| formula | space group | case | method | calculated direct gap Eg,dir [eV] |
|---|---|---|---|---|
| MgPbO2 | P4mm | sheet, 1 layer | HSE06@PBE | 4.271 |
| (010)-oriented GeNa₂O₄Zn surface | C222₁ | 7.7 Å film | HSE06@PBE | 3.926 |